Computed values

AuScCl4 (C2/m) by PBE+D3(BJ) → volume per atom 26.0 A^3/atom
AlTaN2O (Fmmm, #69) by MACE-MPA-0 (machine-learned potential) → volume per atom 11.8 A^3/atom